BaVAs2O8 (P21/c) by r2SCAN+U -> mean on-site force constant Φii of Ba 72 N/m, mean on-site force constant Φii of V 571 N/m, mean on-site force constant Φii of As 757 N/m, mean on-site force constant Φii of O 273 N/m
garnet-type calcium scandium germanate by r²SCAN -> mean on-site force constant Φii of Ca 125 N/m, mean on-site force constant Φii of Sc 272 N/m, mean on-site force constant Φii of Ge 568 N/m, mean on-site force constant Φii of O 234 N/m
IrNbS4 (Pmn2_1) by r2SCAN+rVV10 -> mean on-site force constant Φii of Ir 369 N/m, mean on-site force constant Φii of Nb 253 N/m, mean on-site force constant Φii of S 178 N/m
Fe2GeO4 (iron(II) orthogermanate) (I4_1/a) by r2SCAN+U -> mean on-site force constant Φii of Fe 167 N/m, mean on-site force constant Φii of Ge 514 N/m, mean on-site force constant Φii of O 218 N/m
HfNI (hafnium nitride iodide) (R-3m) by r2SCAN+rVV10 -> mean on-site force constant Φii of Hf 288 N/m, mean on-site force constant Φii of N 243 N/m, mean on-site force constant Φii of I 93 N/m
CdCu2Se4Si (Pmn2_1) by r²SCAN -> mean on-site force constant Φii of Cu 61 N/m, mean on-site force constant Φii of Cd 81 N/m, mean on-site force constant Φii of Si 223 N/m, mean on-site force constant Φii of Se 143 N/m
orthorhombic Fe3B (Pnma) by r²SCAN -> mean on-site force constant Φii of Fe 195 N/m, mean on-site force constant Φii of B 171 N/m
CdK6Te4 (P6_3mc) by r2SCAN+rVV10 -> mean on-site force constant Φii of K 27 N/m, mean on-site force constant Φii of Cd 71 N/m, mean on-site force constant Φii of Te 55 N/m
Gd2W3O12 (C2/c) by r²SCAN -> mean on-site force constant Φii of Gd 194 N/m, mean on-site force constant Φii of W 934 N/m, mean on-site force constant Φii of O 269 N/m
Na3O3SV (R3c) by r²SCAN -> mean on-site force constant Φii of Na 45 N/m, mean on-site force constant Φii of V 752 N/m, mean on-site force constant Φii of O 235 N/m, mean on-site force constant Φii of S 118 N/m
AuF16H4Sb2 (P-1) by r2SCAN+rVV10 -> mean on-site force constant Φii of Au 227 N/m, mean on-site force constant Φii of Sb 803 N/m, mean on-site force constant Φii of H 188 N/m, mean on-site force constant Φii of F 188 N/m
Y2GeTe4 (C2/m) by r2SCAN+rVV10 -> mean on-site force constant Φii of Y 98 N/m, mean on-site force constant Φii of Ge 38 N/m, mean on-site force constant Φii of Te 77 N/m
Al5S12Y3 (Ia-3d) by r²SCAN -> mean on-site force constant Φii of Y 106 N/m, mean on-site force constant Φii of Al 181 N/m, mean on-site force constant Φii of S 141 N/m
Ba5Bi2O2 (P4/mmm) by r2SCAN+rVV10 -> mean on-site force constant Φii of Ba 61 N/m, mean on-site force constant Φii of Bi 54 N/m, mean on-site force constant Φii of O 59 N/m
trirutile-type Al2O6Te by r²SCAN -> mean on-site force constant Φii of Al 309 N/m, mean on-site force constant Φii of Te 802 N/m, mean on-site force constant Φii of O 298 N/m
B25Mg2 (P-4n2) by r²SCAN -> mean on-site force constant Φii of Mg 177 N/m, mean on-site force constant Φii of B 336 N/m